Ba₃TiSn₂O₉ (P3̄m1); r2SCAN; average volume of barium atoms by Bader partitioning: 21.1 Å^3; average volume of titanium atoms by Bader partitioning: 7.0 Å^3; average volume of tin atoms by Bader partitioning: 9.6 Å^3; average volume of oxygen atoms by Bader partitioning: 12.8 Å^3
KAuZrSe₃ (P2₁/m); r2SCAN+rVV10; average volume of potassium atoms by Bader partitioning: 20.5 Å^3; average volume of gold atoms by Bader partitioning: 21.9 Å^3; average volume of zirconium atoms by Bader partitioning: 13.3 Å^3; average volume of selenium atoms by Bader partitioning: 31.6 Å^3
ReCl₃ (R3̄m); r2SCAN+rVV10; average volume of rhenium atoms by Bader partitioning: 13.3 Å^3; average volume of chlorine atoms by Bader partitioning: 27.5 Å^3
NaBa₃Y₃Si₆O₂₀ (Ama2); r2SCAN; average volume of sodium atoms by Bader partitioning: 9.4 Å^3; average volume of barium atoms by Bader partitioning: 24.6 Å^3; average volume of yttrium atoms by Bader partitioning: 12.4 Å^3; average volume of silicon atoms by Bader partitioning: 2.8 Å^3; average volume of oxygen atoms by Bader partitioning: 16.7 Å^3